Computed values

Formula & Symmetry & Method & Elastic constant C33 [GPa] & Elastic constant C44 [GPa] & Poisson's ratio (Hill average) & Longitudinal speed of sound in a polycrystal [km/s] & Transverse speed of sound in a polycrystal [km/s] & Elastic Debye temperature [K] \\
\hline
Ni3Al2Sn & P-3m1 & DFT-HSE06 & 244.6 & 50.89 & 0.340 & 5.641 & 2.775 & 395.1 \\